trigonal Ag₂YbLiSbP (P3m1), 1 + 1 superlattice by r2SCAN => enthalpy of formation -0.59 eV/atom
orthorhombic NiCoCr₄B₄ (Pmmn), 2 + 2 superlattice by MACE-MPA-0 (machine-learned potential) => enthalpy of formation -0.37 eV/atom
Ni2SnTe2, sheet by LDA (remark: doubtful: it includes the strain energy of another functional's geometry) => enthalpy of formation -0.25 eV/atom
tetragonal MnWTa₂ (P4/mmm) by mBEEF (remark: doubtful: it includes the strain energy of another functional's geometry) => enthalpy of formation -0.06 eV/atom
tetragonal Pt₃SrB (P4mm) by r2SCAN => enthalpy of formation -0.68 eV/atom
La2Pt2CuAuZn4 (P-4m2), 1 + 1 superlattice by PET-OMAD-S (machine-learned potential) (remark: doubtful: it relaxed to a cell whose proportions differ from the given one's by over 8%) => enthalpy of formation -0.58 eV/atom
orthorhombic Pt₄RhCo (Cmme), 2 + 2 superlattice by PET-OMat-S (machine-learned potential) => enthalpy of formation -0.06 eV/atom
ZrTiSi2 (Pmn21) by PET-MAD-S 1.6 (machine-learned potential) => enthalpy of formation -0.88 eV/atom